SevenNet-l3i5 (machine-learned potential) predicts that Ca2SiSe4 in Cmmm (remark: without LO-TO splitting) has a top optical phonon of 323 cm⁻¹. SevenNet-0 (machine-learned potential) predicts that Ir5Co in Cmmm, #65 has a volume of 14.0 Å³ per atom. DFT-HSE06 predicts that K2AlGaSe4 in P1, #1 has an energy of formation of -1.18 eV per atom. SevenNet-l3i5 (machine-learned potential) predicts that NiRuCu3 in Imm2 has a volume of 12.2 Å³ per atom.